Compound  Symmetry  System  Theory  Remark  Result  observed
Ti4Mo  P21/m  -  EAM (force field)  doubtful: it relaxed to a cell whose proportions differ from the given one's by over 8%  bulk modulus K 128 GPa  -
Sn2Mo2S7Te  Cm  -  HSE03  -  electronic density of states near the Fermi level (within about 0.4 eV) 0.266 states/eV per atom  -
Sr2Ag2ZrSe5  No. 12  -  SevenNet-0+D3(BJ) (machine-learned potential)  -  Debye temperature from elastic constants 201.8 K  -
Ti4IrRh  No. 123  neutral rhodium-on-iridium antisite defect, supercell size: 24 atoms  v2-sregTM  -  electronic density of states near the Fermi level (within about 0.4 eV) 0.585 states/eV per atom  -
ordered Sr0.5Ca0.5Bi3  No. 123  bismuth-site indium (next to 8 Bi and 4 Sr), 1 of 24 replaced  DFT (PBEsol)  doubtful  ΔE_sub 0.06 eV  -
Ca3Cu7Zn2  No. 166  -  DFT-LDA  -  electronic density of states near the Fermi level (within about 0.4 eV) 0.469 states/eV per atom  -
Y3Ag2Al7  No. 12  aluminum-site gallium (6-fold site), 1 of 21 replaced  DFT (r2SCAN)  -  ΔE_sub -0.04 eV  -
Nb8Sn(100) surface  No. 139  9.8 Å thick film  r2SCAN+SOC  -  work function φ 3.82 eV  -
Ti3Pd2  No. 123  -  MACE-MPA-0 (machine-learned potential)  -  lowest optical phonon frequency at Γ (imaginary shown as negative) 49.07 cm^-1  -
ordered MoS1.5Te0.5  No. 10  2D form, 2-layer stack  rVV10  -  ionization potential 4.51 eV  -
ScCu9Al2  No. 12  -  DFT (r2SCAN)  -  lattice constant a 8.338 Å; cell length b 4.814 Å; unit cell dimension c 8.347 Å  -
Co5Pd  No. 164  palladium-site platinum, 12.5% Pt-doped  DFT (r2SCAN)  -  electronic density of states near the Fermi level (within about 0.4 eV) 0.815 states/eV per atom; spin polarisation in the vicinity of the Fermi level -67.40 %; total magnetization of the cell 73.62 Bohr magnetons; highest spin magnetic moment among all atomic sites 1.974 Bohr magnetons  -
InB2P2As  No. 156  arsenic-site germanium, 1 of 4 replaced  optB88-vdW  -  electronic density of states near the Fermi level (within about 0.4 eV) 0.104 states/eV per atom  -
NbPd(100) surface  No. 12  4.5 Å thick film  DFT (PBEsol)  doubtful  electronic density of states near the Fermi level (within about 0.2 eV) 0.833 states/eV per atom  -
delafossite YCuO2  R-3m  Hg substituting for Cu, 1 in 7  DFT (PBEsol)  doubtful  computed maximum gap around the Fermi energy 0.940 eV  undoped YCuO2 (phase not stated): optical gap = 3.5 eV
BaAuNiF6  No. 5  -  MVS  -  magnetic moment per atom 0.11 μ_B/atom  -